Calculated properties

* PtSe3SnTe3Zr (Cm): SG4 N(E) within ~0.4 eV of EF 0.254 states/eV per atom
* CoO2Se2Sr2Zn (P3m1): GGA-PBEsol enthalpy of formation -1.61 eV per atom
* AlIr2Ti (Fm-3m): LAK N(E) within ~0.2 eV of EF 1.222 states/eV per atom, average vF 2.052 10⁵ m/s
* Co4InNi5 (P4/mmm): r²SCAN total magnetic moment per atom 1.08 Bohr magnetons per atom
* C3La2Mo2 (C2/m): GGA-PBEsol V/N 16.0 Å3/atom
* WAlO4 (Pmmm): HSE06 N(E) within ~0.4 eV of EF 0.121 states/eV per atom
* Al2GaP3 (P3m1): GGA-PBEsol V/N 20.4 Å3/atom
* MoPt7 (P-6m2): EAM (force field) (remark: without LO-TO splitting) ω_max(Γ) 185 1/cm
* BPt2 (Pnnm), pressure: 4 GPa: r²SCAN longest center-to-vertex distance in the Pt coordination polyhedron 2.162 Å, relative volume variation -1.572 %
* Al4As3GaP2 (R3m), under +3.6% shear between [11-20] and [0001]: GGA-PBEsol electron band mass 0.34 mₑ
* CdPb2SnTe4 (Cccm), ε_[100] = -0.8%, uniaxial: GGA-PBEsol V/N 31.1 Å3/atom
* InScSi2 (P-3m1): GGA-PBEsol enthalpy of formation -0.23 eV per atom